With GGA-PBEsol, we obtain for orthorhombic Sc<sub>2</sub>HfPd<sub>3</sub>Ge<sub>3</sub>(110) [Amm2] (5.5 Å film) a specific surface energy of 1.97 J/m².
Calculations on trigonal Ta<sub>3</sub>Cu<sub>2</sub>Al<sub>3</sub>(11-20) [P3m1] (6.5 Å film) with GGA-PBEsol yield a specific surface energy of 1.85 J/m².
With GGA-PBEsol, we obtain for tetragonal Ti<sub>5</sub>NiGa<sub>4</sub>(110) [P4/mmm] (7.8 Å film) a specific surface energy of 1.77 J/m².
With mBEEF, we obtain for CuAl2-type Ta<sub>2</sub>Ni(100) (6.2 Å film) (remark: doubtful: it includes the strain energy of another functional's geometry) a specific surface energy of 2.83 J/m².
Calculations on the (100) surface of MnPdP [P4/nmm] (9.1 Å film) with optB88-vdW (remark: doubtful: it includes the strain energy of another functional's geometry) yield a specific surface energy of 1.74 J/m².
With DFT-LDA, we obtain for hexagonal MgNi<sub>6</sub>Ge<sub>6</sub>(10-11) [P6/mmm] (7.6 Å film) (remark: doubtful: it includes the strain energy of another functional's geometry) a specific surface energy of 1.42 J/m².
With HISS, we obtain for hexagonal Zr<sub>3</sub>PdAu<sub>2</sub>Zn<sub>3</sub>(10-10) [P-62m] (19.3 Å film) (remark: doubtful: it includes the strain energy of another functional's geometry) a specific surface energy of 2.04 J/m².
Calculations on the (001) surface of Ba8AuIn2 [C2/m] (22.7 Å film) with GGA-PBEsol yield a specific surface energy of 0.52 J/m².
With r²SCAN, we obtain for hexagonal Y<sub>2</sub>CuAl<sub>3</sub>(10-10) [P6<sub>3</sub>/mmc] (4.8 Å film) a specific surface energy of 1.25 J/m².
With MACE-MPA-0 (machine-learned potential), we obtain for hexagonal SrPtAs(11-20) [P-6m2] (8.5 Å film) a specific surface energy of 0.89 J/m².
With GGA-PBEsol, we obtain for the (100) surface of Ca2MgPd2 [Immm] (4.3 Å film) a specific surface energy of 0.91 J/m².
Calculations on the (100) surface of YbAu2Si2 [I4/mmm] (8.5 Å film) with r²SCAN yield a specific surface energy of 1.10 J/m².
Calculations on the (001) surface of Ta3Nb8 [C2/m] (6.2 Å film) with HSE12 (remark: doubtful: it includes the strain energy of another functional's geometry) yield a specific surface energy of 2.82 J/m².
With GGA-PBEsol, we obtain for rhombohedral NbMo<sub>6</sub>(10-10) [R-3] (10.2 Å film) a specific surface energy of 3.23 J/m².
Calculations on tetragonal GeSiC(100) [I-4m2] (5.0 Å film) with HSE (remark: doubtful: it includes the strain energy of another functional's geometry) yield a specific surface energy of 1.66 J/m².
With HSE, we obtain for tetragonal SnTe<sub>3</sub>(100) [P4/nmm] (4.4 Å film) (remark: doubtful: it includes the strain energy of another functional's geometry) a specific surface energy of 0.17 J/m².
Calculations on monoclinic InMnI<sub>3</sub>(110) [C2/m] (8.5 Å film) with r²SCAN (remark: not the ground state; doubtful: it includes the strain energy of another functional's geometry) yield a specific surface energy of 0.08 J/m².
Calculations on tetragonal Ti<sub>4</sub>N<sub>3</sub>(100) [I4/mmm] (8.4 Å film) with GGA-PBEsol yield a specific surface energy of 1.71 J/m².
With r²SCAN, we obtain for the (110) surface of Ta4WMn5 [P4/mmm] (8.5 Å film) a specific surface energy of 3.21 J/m².
With DFT-LDA, we obtain for cubic Y<sub>2</sub>NiZn(110) [Fm-3m] (9.7 Å film) (remark: doubtful: it includes the strain energy of another functional's geometry) a specific surface energy of 1.36 J/m².
Calculations on the (110) surface of V5Mo3 [P4/mmm] (4.3 Å film) with r²SCAN yield a specific surface energy of 2.84 J/m².
Calculations on the (010) surface of LaBiO2Se [P21/m] (6.1 Å film) with r²SCAN yield a specific surface energy of 0.70 J/m².
Calculations on the (110) surface of ZnO [I4cm] (9.0 Å film) with DFT-LDA (remark: doubtful: it includes the strain energy of another functional's geometry) yield a specific surface energy of 1.11 J/m².
With HSE, we obtain for orthorhombic Mg<sub>4</sub>La<sub>2</sub>PtAg(110) [Amm2] (5.8 Å film) (remark: doubtful: it includes the strain energy of another functional's geometry) a specific surface energy of 1.04 J/m².